First-principles data

According to HSE06 + SOC, Tl2HgSiSe4 (space group I-42m, No. 121) has a Seebeck coefficient at zero doping and T = 600 K of -183 μV K⁻¹ and a Seebeck coefficient at zero doping and T = 900 K of -194 μV K⁻¹. According to r2SCAN+rVV10, BaSb2F12 (space group P-1, No. 2) has a powder SHG coefficient of 0.00 pm/V and a maximum SHG coefficient d for parallel pump and harmonic polarizations of 0.00 pm/V. At the DFT (r2SCAN) level, omega-Zr shows a mean linear expansion coefficient α at 1000 K of 7.3 ppm/K and a mean linear expansion coefficient α at 1300 K of 7.4 ppm/K. According to r2SCAN+U+rVV10, Tl2Mn3Cl8 (space group C2/m, No. 12) (at 300 kelvin) has a cutoff frequency for 50% of the phonon heat transport of 23 cm-1 and a cutoff frequency for 90% of the phonon heat transport of 102 cm-1. At the HSE06 + SOC level, holes in LiIrSn4 (space group I4/mcm, No. 140) shows a (PF/τ)_max (300 K) of 8.0 ×10¹⁰ W/(m K² s), a (PF/τ)_max (600 K) of 12 ×10¹⁰ W/(m K² s) and a (PF/τ)_max (900 K) of 11 ×10¹⁰ W/(m K² s). According to r2SCAN+rVV10, BiIn3S6 (space group P21/m, No. 11) has a vibrational contribution to the free energy at 50 K of 32 meV per atom, a vibrational contribution to the free energy at 100 K of 28 meV per atom, a vibrational contribution to the free energy at 200 K of 7 meV per atom, a vibrational contribution to the free energy at 298 K of -24 meV per atom, a vibrational contribution to the free energy at 600 K of -161 meV per atom and a vibrational contribution to the free energy at 1000 K of -402 meV per atom. According to DFT (r2SCAN), ordered Sr0.2Ca0.8S (space group C2/m, No. 12) has a u_rms(S) along a at 298 K of 0.087 Å, a √⟨u_b²⟩ of S at 298 K of 0.087 Å and a u_rms,∥c(S, 298 K) of 0.087 Å. At the DFT (r2SCAN) level, ordered ZnTe0.5S0.5 (space group P-4m2, No. 115) (remark: signs depend on the cell's orientation) shows a r51 (electronic contribution) of -2.04 pm/V and a r13 (electronic contribution) of -2.04 pm/V.